DFT results

- beta-ZrF4 (-111), reaction Zr* + 4 F* + 2 Sn(acac)2(g) → Zr vacancy + ZrF2(acac)2(g) + 2 SnF(acac)(g) at a top Zr atom (originally bonded to 6 F), cell area 1.80 nm²: RPBE//r2SCAN+rVV10 (remark: r2SCAN+rVV10 missed its lab check on which materials etch) overall reaction energy per atom removed -0.30 eV
- Rh [Fm-3m], interstitial O, under 1 bar each of H2O and H2, if no compound forms: r2SCAN (remark: this method missed its lab check on heats of solution) log10 of the solubility in O atoms per host atom (100 °C) -47.5, log10 of the solubility in O atoms per host atom (400 °C) -27.3, log10 of the solubility in O atoms per host atom (800 °C) -17.8
- L21 SnNi2Mg: RPBE lattice constant a 6.243 Å; vs experiment: a = 6.1 Å (L2_1)
- gas-phase ion-pair formation e⁻ + IrMe(CO)2 → IrMe(CO)⁻ + CO⁺ + e⁻: PBE0-D3(BJ)//ωB97X-D3(BJ) (remark: not checked against measurements) thermochemical threshold energy at 0 K 14.08 eV
- a-InGaZnO (In:Ga:Zn = 3:1:1), O atom (bonded to 3 In and 1 Zn; 2.59 Å from the defect) at an O vacancy holding two H (charge 0; as two H on metals; the missing O was bonded to 2 In and 2 Zn; nearest metals Zn at 1.9 Å, In at 2.2 Å, Zn at 2.5 Å, In at 2.5 Å and Zn at 3.0 Å): r2SCAN (remark: not checked against measurements; a learned potential made the glass; with the core hole its sign may differ) initial-state O 1s binding-energy shift (relative to its element's mean in the defect-free film) -0.17 eV, initial-state O 1s binding-energy shift (relative to the same atom without the defect) 0.15 eV
- the gas-phase dissociative electron attachment e⁻ + Ta(O)H2 → Ta(O)H + H⁻: CCSD(T)//ωB97X-D3(BJ) (remark: not checked against measurements; some of this molecule's thresholds have a large triples correction; a ground state's spin is unsure) thermochemical threshold energy at 0 K 2.58 eV
- T-phase (P42/nmc) Hf0.5Zr0.5O2 (101) film with 6 layers of metal ions and vacuum on both sides, indexed on a 3.6 × 3.6 × 5.2 Å cell, Hf and Zr in alternate planes, bare, doped with 1 Ti for Hf per 45 Å² cell, dopants in the second cation layer: PBEsol on r2SCAN+rVV10 geometries (remark: the same calculation in r2SCAN+rVV10 missed its lab check) segregation energy from the film's middle (negative if favorable) -0.088 eV per Ti
- amorphous SiO2 bearing 4.1 OH groups per square nanometer, Si atom (in C7H18NSi, which has no bond to the surface; bonded to N and 3 C) of reacted trimethyl(pyrrolidino)silane (turned into C7H18NSi (with H from the slab, with no bond to the surface)), coverage = 0.69/nm2: r2SCAN on r2SCAN+rVV10 geometries (remark: one small patch, and a learned potential made the glass; the surface is metastable, as it has a lower form; other products may be lower) Bader charge of Si (ground state) 2.85 e, Bader charge of Si (with the core hole, counting its charge) 2.01 e, adsorbate's gain of Bader electrons with the core hole (which overstates the charge transfer) 0.05
- isolated H⁰–Cu⁰ atom pair, lowest-lying state found, central collision (b = 0), energy in the centre-of-mass frame: scalar-relativistic CCSD(T) (remark: not checked against measurements) distance of closest approach (at 1000 eV) 0.1584 Å, distance of closest approach (at 3000 eV) 0.0796 Å
- a-InGaZnO (In:Ga:Zn = 1:2:1), O atom (neighbours Ga at 1.87 Å (which has 5 O), Zn at 1.92 Å (4 O), In at 2.04 Å (5 O); 2.71 Å from the defect) at an O vacancy (charge 0; the missing O was bonded to 1 In and 2 Ga; nearest metals In at 1.6 Å, Ga at 1.7 Å, Ga at 2.1 Å, Ga at 3.5 Å and Ga at 3.7 Å), 1 eV line broadening, absolute energy scale set by the measured peak of ZnO: r2SCAN with half a core hole (remark: not checked against measurements; a learned potential made the glass) peak cross-section of the O K-edge absorption (1st of 3 peaks) 0.78 Mb, peak cross-section of the O K-edge absorption (2nd of 3 peaks) 0.90 Mb, peak cross-section of the O K-edge absorption (3rd of 3 peaks) 0.44 Mb
- Mo(110)-(2×1) with 0.5 ML of O in threefold hollow sites, surface Mo atom (bonded to H, O and 10 Mo; 1.2 Å below the adsorbate-free surface's top heavy atom) beside reacted EtSH (split into C2H5S (on Mo) and H (on Mo)), coverage = 0.89/nm2: r2SCAN+rVV10 (remark: other products may be lower) bond length Mo-H 1.98 Å, bond length Mo-O 2.04 Å, shortest bond length Mo-Mo 2.60 Å, longest bond length Mo-Mo 3.20 Å
- Cl-terminated Si0.5Ge0.5(100)-(2×1) (one Cl per dimer atom), reaction BCl3 → BCl2* + Cl* (with further changes of bonds, opening one of the surface's Si-Ge bonds), 1.22 nm² surface unit cell, gas-phase pressure of 10 Pa: transition-state theory on r2SCAN+rVV10 (remark: this method missed its lab check on sticking probabilities; one random arrangement of the alloy; other bonds change too; the product can fall back, so it assumes a further step that takes 1 s) log10 of the net rate per site in s⁻¹, ignoring competing reactions (150 °C) -24.6, log10 of the net rate per site in s⁻¹, ignoring competing reactions (250 °C) -22.5, log10 of the net rate per site in s⁻¹, ignoring competing reactions (350 °C) -20.9, log10 of the net rate per site in s⁻¹, ignoring competing reactions (450 °C) -19.8
- diamond-cubic Ge [Fd-3m], Rh on Ge's site, net spin 1 μB at charge 0 and 0 μB at charge -1: HISS (remark: such values missed their lab check) vertical emission energy if radiative (electron capture at charge 0) 0.29 eV, vertical photoionization energy (electron release from charge -1) 0.69 eV, vertical emission energy if radiative (hole capture at charge -1) 0.37 eV, vertical photoionization energy (hole release from charge 0) 0.77 eV
- a-InGaZnO4 (cooling rate 3 K/ps), In atom (bonded to 5 O; to 6 O without the defect; 2.48 Å from the defect) at interstitial H (charge -1; as a hydroxyl; nearest metals Zn at 2.3 Å, Ga at 2.3 Å, In at 2.5 Å, Ga at 2.8 Å and In at 2.8 Å): HSE06 on r2SCAN geometries (remark: such values missed their lab check, which had only other elements; a learned potential made the glass; it may ionize in a larger cell; metals trap two of the electrons, and in HSE06 such forms are almost never as stable as charge +1) quadrupole coupling C_Q of ¹¹⁵In -147 MHz
- isolated Zr⁰–Ta⁰ atom pair, lowest state found, referenced to the free atoms: scalar-relativistic r2SCAN (remark: not checked against measurements; r2SCAN's free Zr atom has a configuration that isn't the lowest in CCSD(T); lacks spin-orbit coupling, which matters here) interaction energy (1.8 Å apart) -0.140 eV, interaction energy (2 Å apart) -2.710 eV
- Ge–Ge scission by F⁻ in aqueous media (germanium modeled as the GeHF2–GeH3 cluster), with 3 extra explicit water molecules and 1 M etchant, via an associative route: ωB97M-V/SMD//B3LYP-D4 (remark: this method missed its lab check; no saddle was found, so a constrained structure stands in for it) electronic energy of the first transition state relative to the separated reactants (Ge-F forms) -27.3 kJ/mol
- gas-phase formation of MoO(C2H5)Cl3 and Zn(C2H5)Cl from MoOCl4 and Zn(C2H5)2 via ligand exchange: ωB97X-D3(BJ) (ωB97X-V for some structures) activation entropy at 298 K and 1 bar (from separated reactants, singlet path) -182.4 J/(mol K), zero-point contribution to the activation enthalpy (from separated reactants, singlet path) 1.0 kJ/mol
- amorphous indium-gallium oxide (1:1 In:Ga), O atom (bonded to 1 In and 2 Ga at 1.81 to 2.15 Å), pristine, quenched model 4: HSE06 on r2SCAN geometries (remark: such values missed their lab check; a learned potential made the glass) quadrupole coupling C_Q of ¹⁷O 4.16 MHz
- polar orthorhombic (Pca21) ZrO2 with Mg on 3.12% of the cation sites and compensating vacancies on 1.56% of the O sites, (001) film at +3% biaxial strain, one quasi-random Zr31MgO63 cell: r2SCAN+rVV10 effective coordination number of Mg 5.0, mean bond length of Mg 2.081 Å, effective coordination number of Zr 6.3, mean bond length of Zr 2.152 Å, effective coordination number of O 3.2, mean bond length of O 2.151 Å
- overlayer of Al(CH3) on Al-terminated Al3Ta(110), A = 1.4 nm²: rev-vdW-DF2 work function (9.3 per nm²) 4.43 eV, mean Bader charge per adsorbate (9.3 per nm²) 0.03 e, work function (10.0 per nm²) 4.12 eV, mean Bader charge per adsorbate (10.0 per nm²) 0.00 e, work function (11.5 per nm²) 4.12 eV, mean Bader charge per adsorbate (11.5 per nm²) -0.03 e
- gaseous HfO(OH)2⁻, doublet, anion of: dihydroxooxohafnium: ωB97X-D3(BJ) shortest Hf-O distance (center to ligand) 1.799 Å, longest Hf-O distance (center to ligand) 2.024 Å, smallest O-Hf-O angle 111 degrees, largest O-Hf-O angle 112 degrees
- gaseous WF5(NCO), name: pentafluoro(isocyanato)tungsten: ωB97M-V without VV10//ωB97X-D3(BJ) (remark: not checked against measurements) mean static electronic polarizability 10.9 Å³
- the reaction CH2C(C)C(C)CH2O* + O* → CH2C(C)C(C)CHO* + OH* on Ru(0001): optB88-vdW//rev-vdW-DF2 (remark: the same calculation in rev-vdW-DF2 missed its lab check) activation barrier from the separately adsorbed reactants 1.81 eV
- adatom of F on free-standing puckered monolayer GeS: HSE06 (remark: such sites, shapes and spins missed their lab check) net spin moment (charge +1) 0.0 μB, distance from the F atom to its nearest neighbour, Ge (charge +1) 1.72 Å, height of the F atom above the sheet's outer atomic plane (charge +1) 1.01 Å, Bader charge of the F atom (charge +1) -0.72 e, net spin moment (charge 0) 1 μB, distance from the F atom to its nearest neighbour, Ge (charge 0) 1.78 Å